formula  case  theory  remark  result
(0001) face of β-Si3N4 bearing 6.0 NH2 and 6.0 NH per 100 Å²  reaction N-H* + Al(OiPr)3 → N-Al(OiPr)2* + iPrOH (first ligand exchange), periodic cell with a 1.50 nm² cross section  rev-vdW-DF2//r2SCAN+rVV10  not checked against measurements  E(pre-reaction complex) − E(surface) − E(gas-phase reactant) -2.13 eV; reaction energy after byproduct desorption, relative to the separated reactants 0.01 eV; reaction energy at the best site found, after byproduct desorption and relative to the separated reactants -1.07 eV; energy of the adsorbed products relative to the separated reactants, prior to desorption -1.40 eV; energy of desorption of the volatile reaction product 1.41 eV
a-SiO2 at a surface coverage of 4.1 OH/nm²  reaction (O)2Ta(NMe2)3* + H2O → (O)2Ta(NMe2)2(OH)* + HNMe2 (co-reactant's ligand exchange; following O-H* + Ta(NMe2)5 → O-Ta(NMe2)4* + HNMe2 and then O-H* + O-Ta(NMe2)4* → (O)2Ta(NMe2)3* + HNMe2; the grafted Ta is bonded to two O of the surface), periodic cell with a 1.45 nm² cross section  r2SCAN+rVV10  not checked against measurements; one patch of a glass that a learned potential made  E(pre-reaction complex) − E(surface) − E(gas-phase reactant) -0.85 eV; reaction energy after byproduct desorption, relative to the separated reactants -0.36 eV; energy of the adsorbed products relative to the separated reactants, prior to desorption -1.46 eV; energy of desorption of the volatile reaction product 1.09 eV
Si(111) with every top Si atom bearing a single Cl  etch step (*Si)3SiCl + H(g) → (*Si)2SiHCl + *Si• (H• breaking the Si-Si back bond), lateral cell area of 1.15 nm²  HSE06-D3(BJ)//r2SCAN+rVV10 with a ωB97M-V cluster correction  not checked against measurements  E_ads of the reactant prior to reaction (more negative = stronger binding) 0.02 eV; energy of the product relative to the separated reactants -0.54 eV
Ge(110), with one H on each top Ge atom  etch step (*Ge)(*GeH)GeF2 + HF(g) → (*GeH)GeF3 + *GeH (HF breaking the Ge-Ge back bond; once the site has reacted with 1 HF), 1.36 nm² cell  HSE06-D3(BJ)//r2SCAN+rVV10  not checked against measurements  E_ads = E(surface + reactant) − E(surface) − E(reactant) -0.36 eV; energy change on forming the product from the separated reactants -0.44 eV